Simulation summary

According to HISS, a Ga dangling bond with As, As, O back bonds plus an extra S, near the interface of Al<sub>2</sub>O<sub>3</sub> and cation-terminated In<sub>0.5</sub>Ga<sub>0.5</sub>As(001) (0.4 Å deep in In<sub>0.5</sub>Ga<sub>0.5</sub>As, from interface 1 at its cation-terminated top (001) face bordering Al<sub>2</sub>O<sub>3</sub>) (remark: one site in one model; a lower structure may be missing; the passivant also bonds to other atoms; the same calculation in HSE06 missed its lab check) has a transition level above valence band of In0.5Ga0.5As (+1/-1) of 0.55 eV.